compound  symmetry  system  method  remark  result  expt.
SnVO4  C2/c  -  HSE06  -  theoretical band gap 3.62 eV  -
NdAlO3  R-3c  -  r2SCAN+U  -  density 6.86 g/cm³; energy above competing phases -74 meV/atom  density 7030 kg/m³
YZr36Ni11N12  Pmm2  -  r²SCAN  -  density 7.07 g/cm³; energy above competing phases 42 meV/atom; cohesive energy 6.28 eV/atom; states at Fermi level 0.53 per eV per atom  -
Ra3Mo2O9  P6_3/mmc  treated as non-magnetic  r2SCAN+U  -  density 7.25 g/cm³  -
Hf3TaVSi3N  P-31m  -  r²SCAN  -  volume 14.8 Å³ per atom  -
KSnCl3  Pna2_1  -  r2SCAN+rVV10  -  formation energy -1.65 eV per atom  -
TlDyS2  R-3m  -  HSE06  4f levels left out  theoretical least direct gap 3.21 eV; theoretical band gap with spin-orbit coupling 1.93 eV  -
Tl8Ru8O27  P-4m2  -  r²SCAN  -  shear modulus 81 GPa; Young's modulus 208 GPa  -
RbPt2RhSe6  P-31m  -  r2SCAN+rVV10  -  shear modulus 16 GPa; Young's modulus 42 GPa  -
Na3PtO4  I4/m  -  r²SCAN  -  density 5.12 g/cm³; cohesive energy 3.71 eV/atom  -
BeCdGe2As4  Pc  -  r²SCAN  -  formation energy -0.16 eV per atom  -
CeTe3O8  Ia-3  -  r²SCAN  -  volume 16.9 Å³ per atom  -
PdAl5F18  P-1  -  r²SCAN  -  formation energy -3.44 eV per atom  -
Ti9Pt2C8  R-3m  -  r²SCAN  -  density 7.24 g/cm³; energy above competing phases 41 meV/atom; states at Fermi level 0.36 per eV per atom  -
NaAlTe2  Fdd2  -  r2SCAN+rVV10  -  density 4.02 g/cm³; cohesive energy 3.28 eV/atom  -
TiWN3  Cmcm  -  r²SCAN  -  formation energy -0.91 eV per atom  -
TiVGe  I4/mmm  -  r²SCAN  -  theoretical band gap 0.00 eV  -
ordered Mg0.5Hg0.5Te  P-4m2  -  r2SCAN+rVV10  -  binding energy of a hydrogen-like donor 8.5 meV; orbital radius of a hydrogen-like donor 63.3 Å; static permittivity that screens a point charge 13.4  -
Ni3Ir3B5  Cmcm  -  r²SCAN  -  bulk modulus 255 GPa  -
Ni9Pt  P4/nmm  -  r²SCAN  the magnetic order is undecided  magnetic moment 0.71 μB per atom  -
alpha-CoSn3  -  -  r²SCAN  -  largest atomic moment 1.02 μB; magnetisation 0.00 T; size of the spin polarisation at Fermi level 0.00 %; lead of parallel spins over the best other order -30 meV per magnetic atom  -
RbNi3In4  R-3m  -  r2SCAN+rVV10  -  mean surface energy of the equilibrium shape 0.32 J/m²; share of the equilibrium shape on its main form of face 79 %; flatness of the equilibrium shape 6.89; elongation of the equilibrium shape 1; sphericity of the equilibrium shape 0.53; formation energy of a 5 nm particle -0.103 eV per atom  -
Nb2FeAl3  P4_332  -  r²SCAN  -  volume 15.1 Å³ per atom  -
Ca4Bi2Se(310) surface  Fd-3m  -  r²SCAN  -  surface energy 0.50 J/m²  -